Computed values

We ran r²SCAN ΔSCF on r²SCAN+rVV10 geometries on a surface O atom (bonded to H and Ti, and to In of the adsorbate; donating an H bond to O; 0.1 Å below the adsorbate-free surface's top heavy atom) beside intact adsorbed InMe3 on (001)-oriented anatase TiO2 after surface hydroxylation (4.7 × 10¹⁴ terminal OH groups/cm²) (coverage 0.78 per nm²) (remark: its lab check passed, but had no case like this; the real surface's full reconstruction is left out) and found that its O 1s binding energy (referenced to the vacuum level of the adsorbate-free surface, calibrated to one measured line) is 536.44 eV, its binding energy offset of the oxygen 1s photoemission peak from the substrate's own peak is 0.79 eV, its O 1s core-level shift excluding final-state screening, relative to the same line of the substrate is -0.06 eV and its O 1s final-state shift vs. the substrate line is 0.85 eV.

We ran PBEsol ΔSCF on r²SCAN+rVV10 geometries on a surface O atom (bonded to 5 Al; 2.2 Å below the adsorbate-free surface's top heavy atom; one of 2 alike) beside the adsorbed product of the step SiH3* → SiH2* + H* (earlier: SiH3(NiPr2) dissociates at its bond to NiPr2) on clean (0001) face of Al2O3 in the alpha phase (coverage 0.73 per nm²) (remark: its lab check passed, but had no case like this; the product may have lower forms) and found that its O 1s binding energy (referenced to the vacuum level of the adsorbate-free surface, calibrated to one measured line) is 535.75 eV and its binding energy offset of the oxygen 1s photoemission peak from the substrate's own peak is 0.28 eV.

When an O atom (bonded to H and C, and to Hf of the surface; donating an H bond to O) of intact adsorbed acetylacetone (enol) on amorphous HfO2 surface at a coverage of 6.7 F atoms per nm² (coverage 0.84 per nm²) is calculated with HSE06 ΔSCF on r²SCAN+rVV10 geometries (remark: its lab check passed, but had no case like this; one small patch, and a learned potential made the glass; the surface is metastable, as it has a lower form), the O 1s binding energy (referenced to the vacuum level of the adsorbate-free surface, calibrated to one measured line) is 539.93 eV and the binding energy offset of the oxygen 1s photoemission peak from the substrate's own peak is 4.30 eV.

We ran HSE06 ΔSCF on r²SCAN+rVV10 geometries on an O atom (in C3NiO3; bonded to C; one of 3 alike) of the adsorbed product of the step Ni(CO)4 → Ni(CO)3* + CO on OH-terminated α-cristobalite SiO2(101) bearing 4.9 single Si–OH groups per square nanometer (coverage 0.61 per nm²) (remark: its lab check passed, but had no case like this; the product may have lower forms) and found that its O 1s binding energy (referenced to the vacuum level of the adsorbate-free surface, calibrated to one measured line) is 539.24 eV and its binding energy offset of the oxygen 1s photoemission peak from the substrate's own peak is 1.29 eV.